DFT results

Compound & Symmetry & System & Theory & Result \\
\hline
La$_{2}$In$_{3}$Ge$_{3}$ & Pmmm, orthorhombic & - & DFT-r2SCAN & enthalpy of formation -0.51 eV atom⁻¹ \\
Hf2ZrC3 & P-3m1 & - & DFT-r2SCAN & mass density 10.57 g/cc; formation energy with respect to competing phases 3 meV/atom; density of states at the Fermi energy 0.12 per eV per atom \\
SrZnB$_{2}$O$_{5}$ & C2, monoclinic & - & DFT-r2SCAN & r2SCAN-BTE phonon thermal conductivity at 300 K, maximised over all directions 4.13 W m⁻¹ K⁻¹ \\
Er$_{5}$Ni$_{3}$Al$_{3}$Ge$_{4}$ & Pmmn, orthorhombic & (011) surface, without spin polarization & DFT-r2SCAN & surface energy per unit area 1.48 J m⁻² \\